## SrYScO4 (Pnma)
r2SCAN+rVV10 results
mean atomic volume: 13.3 Å^3/atom

## magnesium metagermanate (P2$_1$/c)
r²SCAN results
formation energy per atom: -2.35 eV/atom
measured: MgGeO3 (phase not stated): formation enthalpy = -1208.3 kJ/mol, or -2.5046 eV/atom (298 K)

## InTeS (P2$_1$), temperature: 900, bands: hse06, carriers: electrons, doping: 19
strained cells' stresses (r2SCAN+rVV10) results
longitudinal elastic modulus (AMSET input): 25 GPa

## orthorhombic tin(II) tungstate
r²SCAN results
modulus of elasticity in shear: 44 GPa
Young's modulus: 111 GPa